## TiB2/o-Hf0.5Zr0.5O2/TiB2 stack in short circuit ((001)-oriented Pca2_1 film, Ti-terminated (0001) electrodes), 8 cation planes thick, ordered alloy, AlB2-type TiB2 strained to fit the film, abrupt single-domain model, polarization counted from cubic fluorite, polarized from bottom to top, with one O moved from the film's outermost layer into the electrode at the bottom interface, one per 79 Å², neutral cell
r2SCAN+rVV10 results
remark: not checked against measurements
excess Bader electron count due to the defect, summed over the bottom electrode's own atoms: -0.65
ΔN_e (Bader, defect to top electrode's own atoms): -0.07
QTAIM charge of the moved O: -1.47 e
depth of the moved O beyond the electrode's interfacial metal plane: 2.70 Å